First-principles data

Crystal & Space group & Method & Result \\
\hline
ScTi5Pd6 & Immm & r²SCAN & density of electronic states at εF 0.85 per eV per atom \\
V3Ni2N & P4132 & r²SCAN & cell volume per atom 10.7 A^3/atom \\
VCrIrPt & Pmmm & r²SCAN & average imaginary part of the interband relative permittivity (800–2500 nm) 29 \\
Mg2SbH & P21/m & r²SCAN & mean Mg Bader volume 7.5 Å3; mean Sb Bader volume 59.5 Å3; mean H Bader volume 15.7 Å3 \\